First-principles data

| Compound | Space group | System | Functional | Remark | Seebeck coefficient at 300 K (doping 1e+18 per cm³) [μV/K] | Seebeck coefficient at 300 K (doping 1e+19 per cm³) [μV/K] | Seebeck coefficient at 300 K (doping 1e+20 per cm³) [μV/K] | Seebeck coefficient at 300 K (doping 1e+21 per cm³) [μV/K] |
|---|---|---|---|---|---|---|---|---|
| HfS2 | R-3m | holes | r2SCAN + SOC | The undoped crystal's own electrons and holes change the coefficient by 10 μV/K or more up to 10¹⁸ per cm³ at 900 K, and the second set's often at heavier doping and lower temperature too. Those values hang on the gap, and on giving electrons and holes the same relaxation time. r2SCAN usually makes a gap too narrow. HSE06 gives these bands a gap of 1.75 eV | 615 | 416 | 219 | 57 |